DFT results

| Compound | Symmetry | Case | Functional | Remark | Result |
|---|---|---|---|---|---|
| (001) MgNi4As2 surface | P42/mnm | t_film = 5.5 Å | DFT-r2SCAN | - | density of states within about 0.2 eV of the Fermi level 0.831 states/eV per atom |
| (10-10) TaMnGe surface | P-62m | t_film = 22.2 Å | HSE12s | - | density of states within about 0.2 eV of the Fermi level 0.333 states/eV per atom; spin polarisation near the Fermi level 31.37 %; largest spin moment on one atom 4.066 μB |
| (100) Mn4Co3Ni surface | I4/mmm | t_film = 4.0 Å | HSE12 | - | density of states within about 0.2 eV of the Fermi level 0.208 states/eV per atom; largest spin moment on one atom 4.036 μB |
| (100) Nb3W3Mo2 surface | Immm | t_film = 9.0 Å | DFT-r2SCAN | - | density of states within about 0.2 eV of the Fermi level 0.673 states/eV per atom |
| Ru4CuAl5 | - | (110) thin film, ~9 Å thick ({310} of the parent cubic lattice), outermost Ru replaced by Ir | DFT-PBEsol | - | density of states within about 0.2 eV of the Fermi level 0.594 states/eV per atom |
| LaPtBN | P4/nmm | - | DFT (LDA) | - | density of states within about 0.2 eV of the Fermi level 0.324 states/eV per atom |
| CrPt5 | - | (010) thin film, about 12 Å thick, with nickel in place of the outermost platinum | DFT-HSE06 | - | density of states within about 0.2 eV of the Fermi level 0.350 states/eV per atom; spin polarisation near the Fermi level 46.70 %; largest spin moment on one atom 3.226 μB |
| VMnFeGa | F-43m | - | r2SCAN+rVV10 | doubtful | density of states within about 0.2 eV of the Fermi level 0.735 states/eV per atom; mean Fermi velocity 2.363 10⁵ m/s; spin polarisation near the Fermi level -25.39 %; largest spin moment on one atom 3.509 μB |
| (11-20) RuTlTeO6 surface | P312 | t_film = 7.9 Å | DFT-PBEsol | - | density of states within about 0.2 eV of the Fermi level 0.329 states/eV per atom; spin polarisation near the Fermi level -34.35 %; largest spin moment on one atom 1.089 μB |
| (001) NiSbTe surface | P213 | t_film = 9.4 Å | r2SCAN+rVV10 | - | density of states within about 0.2 eV of the Fermi level 0.452 states/eV per atom |
| (001) Ti3Ge surface | Cmcm | t_film = 9.1 Å | MVS | - | density of states within about 0.2 eV of the Fermi level 1.170 states/eV per atom |
| Hf2Nb2CN3 | P2/m | (110) surface, 8.0 Å film | DFT-PBEsol | - | density of states within about 0.2 eV of the Fermi level 0.375 states/eV per atom |
| NiCuIn4 | - | (101) film, about 7 Å thick ({111} on the underlying cubic axes), with Al for the outermost In | HISS | - | density of states within about 0.2 eV of the Fermi level 0.223 states/eV per atom |
| AuBi | - | (001) thin film, about 12 Å thick, with silver in place of the outermost gold | DFT-HSE06 | - | density of states within about 0.2 eV of the Fermi level 0.350 states/eV per atom |
| (10-10) Ni3Au2CuSn6 surface | P-31m | t_film = 6.1 Å | r2SCAN+rVV10 | - | density of states within about 0.2 eV of the Fermi level 0.517 states/eV per atom |
| LaFeIrSi2 | I-4m2 | - | DFT-r2SCAN | - | density of states within about 0.2 eV of the Fermi level 0.498 states/eV per atom |